Simulation summary

A Ga atom (with a share of the trapped electrons; neighbours O at 1.92, 1.95 and 1.97 Å; nearest metal Ga at 2.36 Å; 2.71 Å from the defect) at an O vacancy holding one H (charge -1; as H on metal; the missing O was bonded to 3 Ga; nearest metals Ga at 1.7 Å, Ga at 1.9 Å, Ga at 2.2 Å, Ga at 2.7 Å and Ga at 3.2 Å) in amorphous Ga2O3 (a-Ga2O3) was studied in r2SCAN ΔSCF (remark: not checked against measurements; a learned potential made the glass; metals trap two of the electrons, and in HSE06 such forms are almost never as stable as charge +1; without the cell's charged background, about 0.2 eV higher per unit of positive charge), where its Ga 2p chemical shift in binding energy, referenced to the average of all Ga sites in the defect-free film equals -0.75 eV.